{"formula": "GaBr2I", "sg": "P6_3/mmc, #194", "xc": "MS2", "remark": "doubtful: it includes the strain energy of another functional's geometry", "formation energy from the elements [eV/atom]": -0.34}
{"formula": "calcium manganese oxide Ca3Mn2O5", "sg": "Immm, #71", "xc": "rVV10", "remark": "doubtful: it includes the strain energy of another functional's geometry", "formation energy from the elements [eV/atom]": -2.58}
{"formula": "cubic cesium metatantalate", "xc": "r²SCAN+D3(BJ)-ATM", "atomic volume [A^3/atom]": 13.8}
{"formula": "indium niobium fluoride InNbF6", "sg": "Fm-3m, #225", "xc": "LAK", "calculated minimum direct band gap [eV]": 3.387}
{"formula": "Li4CuNCl2", "sg": "Immm", "xc": "DFT-HSE06", "mass per unit volume [g/cm³]": 2.340, "mean NN distance [Å]": 2.078, "a [Å]": 3.648, "cell length b [Å]": 5.909, "unit-cell parameter c [Å]": 11.60, "mean Cl–neighbor distance (6 nearest neighbors) [Å]": 2.546}
{"formula": "intermetallic BaLaCu2Bi2", "sg": "P-3m1, #164", "xc": "optPBE-vdW", "calculated VBM–CBM gap [eV]": 0.00}
{"formula": "MoSi2-type AlAu2", "sg": "I4/mmm, #139", "case": "+0.5% biaxial strain parallel to (001)", "xc": "HSE12", "remark": "without LO-TO splitting", "top zone-centre optical mode [cm^-1]": 189}
{"formula": "intermetallic Mg4AuSn", "sg": "I422, #97", "xc": "DFT-HSE06", "bulk elastic modulus [GPa]": 53}